DFT results

Calculations on CoNi2Pd (space group P4/mmm) with r2SCAN yield a cell volume per atom of 11.8 A^3/atom.
Calculations on Pd9Al2Te (space group P4/mmm) with r2SCAN yield a cell volume per atom of 15.2 A^3/atom.
Calculations on Ir2LaMg5 (space group Immm) with r2SCAN yield a cell volume per atom of 21.2 A^3/atom.
Calculations on C19H13N (space group P-1) with r²SCAN+rVV10 yield a cell volume per atom of 9.1 A^3/atom.
With r²SCAN+rVV10, we obtain for SrBiAlS4 (space group P21/m) a cell volume per atom of 24.2 A^3/atom.
With r2SCAN, we obtain for Pt13Zn3 (space group Amm2) a cell volume per atom of 14.9 A^3/atom.
Calculations on GeK2S2Te (space group C2/m) with r²SCAN+rVV10 yield a cell volume per atom of 30.6 A^3/atom.
With r²SCAN+rVV10, we obtain for C28H18N4O8Zn2 (space group P-1) a cell volume per atom of 10.1 A^3/atom.
With r2SCAN, we obtain for As2Hf6Ir (space group P-62m) a cell volume per atom of 19.3 A^3/atom.
Calculations on HgZnNiF6 (space group P-31c) with r²SCAN+U yield a cell volume per atom of 13.0 A^3/atom.
Calculations on Ge2Rh2U (space group P4/nmm) with r2SCAN yield a cell volume per atom of 17.8 A^3/atom.
Calculations on AlGaV6 (space group Pm-3) with r2SCAN yield a cell volume per atom of 14.1 A^3/atom.
With r2SCAN, we obtain for Cr2V3W (space group P4/mmm) a cell volume per atom of 13.3 A^3/atom.
Calculations on La2Rh5Si2 (space group P4/mmm) with r2SCAN yield a cell volume per atom of 17.6 A^3/atom.
Calculations on Ni2PdNpO8 (space group Cmmm) with r²SCAN+U yield a cell volume per atom of 11.1 A^3/atom.
Calculations on C32H32N2O4S4 (space group P-1) with r²SCAN+rVV10 yield a cell volume per atom of 9.8 A^3/atom.
Calculations on Al3Y3Zn2 (space group Cmcm) with r2SCAN yield a cell volume per atom of 21.5 A^3/atom.
Calculations on Ba8Au5Ge (space group I-4) with r2SCAN yield a cell volume per atom of 36.6 A^3/atom.
Calculations on C20H15I2NO (space group P-1) with r²SCAN+rVV10 yield a cell volume per atom of 11.8 A^3/atom.
With r2SCAN, we obtain for AlNZr2 MAX phase a cell volume per atom of 16.4 A^3/atom.
With r²SCAN+rVV10, we obtain for AsBiLa4Sb2 (space group P2/m) a cell volume per atom of 33.8 A^3/atom.
With r²SCAN+U, we obtain for Fe2O8V3 (space group Cmc21) a cell volume per atom of 10.6 A^3/atom.
With r2SCAN, we obtain for Ba8Sb (space group I4/mmm) a cell volume per atom of 57.0 A^3/atom.
Calculations on Ac2Cs3NpS6 (space group C2/m) with r²SCAN+rVV10 yield a cell volume per atom of 33.2 A^3/atom.
With r2SCAN, we obtain for Fe4Sb12Sc (space group Im-3) a cell volume per atom of 22.6 A^3/atom.
Calculations on Cl8PbTl2 (space group C2/m) with r²SCAN+rVV10 yield a cell volume per atom of 28.4 A^3/atom.
With r²SCAN+U, we obtain for BFMn2O3 (space group Pnma) a cell volume per atom of 11.0 A^3/atom.
Calculations on Ag2Co2NpS6 (space group C2/m) with r2SCAN yield a cell volume per atom of 18.1 A^3/atom.
With r²SCAN+rVV10, we obtain for TlAgHg2Cl6 (space group C2/c) a cell volume per atom of 27.1 A^3/atom.
Calculations on ScZr8 (space group I4/mmm) with r2SCAN yield a cell volume per atom of 23.4 A^3/atom.
With r2SCAN, we obtain for RuSi2Ta2 (space group P4/mbm) a cell volume per atom of 14.9 A^3/atom.
With r²SCAN+U, we obtain for BaNiNpO6 (space group C2) a cell volume per atom of 15.6 A^3/atom.